Computed values

WC predicts that a neutral native Pt interstitial in PtSe (P42/m, #84) (in the platinum-rich limit, using a cell of 32 atoms) (remark: doubtful: it includes the strain energy of another functional's geometry) has a ΔEf of 2.8 eV.

r²SCAN gives a neutral Al-site vacancy in AlBa3N3 (P63/m, #176) (vs. pure elements, 42 atoms/cell) a ΔEf of 5.8 eV.

MACE-MPA-0 (machine-learned potential) gives a neutral Ag antisite on the As site in ZnAg2AsS4 (I-4, #82) (vs. pure elements, 32 atoms/cell) a ΔEf of 0.7 eV.

HSE06 gives a neutral Y-site vacancy (20-fold site) in PtRh2Y (C2/m, #12) (vs. pure elements, 36 atoms/cell) (remark: doubtful: it includes the strain energy of another functional's geometry) a ΔEf of 6.0 eV.

r²SCAN gives a neutral Rh-site vacancy in PtRh3Sr2 (R-3m, #166) (vs. pure elements, 24 atoms/cell) a ΔEf of 1.2 eV.

vdW-DF3-opt2 predicts that a neutral He interstitial in YRhAl5 (P4/mmm) (56-atom cell, from the pure elements) (remark: doubtful: it includes the strain energy of another functional's geometry) has a ΔEf of 1.2 eV.

optPBE-vdW gives the neutral N interstitial in Ni6PtGe (P-6m2, #187) (vs. pure elements, 24 atoms/cell) (remark: doubtful: it includes the strain energy of another functional's geometry) a ΔEf of 0.7 eV.

r²SCAN predicts that a neutral Mn vacancy in Na2MnNiO4 (P2/m) (32-atom cell, from the pure elements) has a ΔEf of 6.5 eV.

MS1 predicts that a neutral Al-site vacancy (8-fold site) in Al9Ru2Y3 (Immm, #71) (vs. pure elements, 28 atoms/cell) (remark: doubtful: it includes the strain energy of another functional's geometry) has a ΔEf of 2.2 eV.

SG4 gives a neutral Nb-site vacancy in Nb4Ba3KO12 (P4/mmm, #123) (vs. pure elements, 40 atoms/cell) (remark: doubtful: it includes the strain energy of another functional's geometry) a ΔEf of 3.7 eV.

SevenNet-l3i5 (machine-learned potential) predicts that a neutral Cu-site vacancy (site 2 of 2) in H2Cu3O2F4 (P21/c, #14) (vs. pure elements, 44 atoms/cell) (remark: not the ground state) has a ΔEf of 2.3 eV.

PET-OMat-S (machine-learned potential) gives a neutral Cu-site vacancy (9-fold site) in Cu3Sr5 (Fmmm, #69) (in the copper-rich limit, using a cell of 32 atoms) a ΔEf of 0.5 eV.

PET-MAD-S 1.6 (machine-learned potential) predicts that a neutral F-site vacancy (4-fold site) in NbNaRb2OF5 (I4mm, #107) (vs. pure elements, 30 atoms/cell) has a ΔEf of 6.4 eV.

HSE06 predicts that a neutral native In interstitial in InAu6Mg (P-6m2, #187) (vs. pure elements, 24 atoms/cell) (remark: doubtful: it includes the strain energy of another functional's geometry) has a ΔEf of 2.2 eV.

PBEsol gives a neutral native Pt interstitial in Pt2Sc2Mg (P4/mbm, #127) (vs. pure elements, 30 atoms/cell) a ΔEf of 0.1 eV.

BEEF-vdW gives a neutral Hf-site vacancy (next to 2 S, 2 Se and 2 Te) in Hf4SSe6Te (Cm, #8) (vs. pure elements, 36 atoms/cell) (remark: doubtful: it includes the strain energy of another functional's geometry) a ΔEf of 5.4 eV.

rVV10 gives the neutral Li interstitial in LaHCl2 (P63/mmc, #194) (vs. pure elements, 32 atoms/cell) a ΔEf of 0.2 eV.

r²SCAN predicts that a neutral Ni-site vacancy in NiPt3 (P-6m2, #187) (in the platinum-rich limit, using a cell of 36 atoms) (remark: doubtful: the run may have ended in a false, metastable or unconverged electronic or spin state) has a ΔEf of 0.8 eV.

PBEsol predicts that a neutral Te-on-Pb antisite (site 1 of 4) in Pb4CdSe2Te3 (Cm) (30-atom cell, from the pure elements) has a ΔEf of 1.7 eV.

PET-OMat-S (machine-learned potential) gives a neutral Ga-site vacancy (5-fold site) in Ga3NiPt4Sr2 (P-4m2, #115) (vs. pure elements, 30 atoms/cell) a ΔEf of 1.6 eV.

PBEsol gives a neutral Sc antisite on the In site in InCo2Sc (P4/mmm, #123) (vs. pure elements, 32 atoms/cell) a ΔEf of -0.4 eV.

r2SCAN+SOC predicts that a neutral Cu-site vacancy in GaZnCu2Te4 (I-42m, #121) (vs. pure elements, 32 atoms/cell) (remark: doubtful: it includes the strain energy of another functional's geometry) has a ΔEf of 0.9 eV.

PBEsol predicts that a neutral In antisite on the Ga site (site 1 of 2) in AlGa2InP4 (I-4, #82) (vs. pure elements, 40 atoms/cell) has a ΔEf of 0.6 eV.

PBEsol predicts that a neutral In-site vacancy (next to 10 In and 2 Y) in In7Y (Fm-3m, #225) (in the yttrium-rich limit, using a cell of 32 atoms) has a ΔEf of 0.5 eV.